DFT results

compound & space group & system & method & dilatation ΔV/V [%] \\
\hline
Mo2SSe2Te & P3m1 & at 2 GPa & PBE+D3(BJ) & -3.445 \\
ScAgO$_{3}$ & P6$_{3}$cm & under an applied pressure of 2 GPa & DFT (PBE) & -1.321 \\
SrAl2HfO6 & P4/mmm & at 3 GPa & DFT (PBE) & -1.483 \\
TiWCN & R3m & under an applied pressure of 6 GPa & DFT (r2SCAN) & -1.813 \\
HfZr2O6 & I4/mmm & at 3 GPa & DFT (PBE) & -1.210 \\
HfSn$_{3}$O$_{8}$ & P$\bar{4}$2m & under an applied pressure of 4 GPa & DFT (r2SCAN) & -2.195 \\
AgPd$_{6}$AuSn$_{4}$ & P$\bar{3}$m1 & under an applied pressure of 3 GPa & DFT (PBE) & -2.326 \\
HfSi$_{5}$C$_{5}$Sn & P3m1 & under an applied pressure of 15 GPa & DFT (PBEsol) & -7.476 \\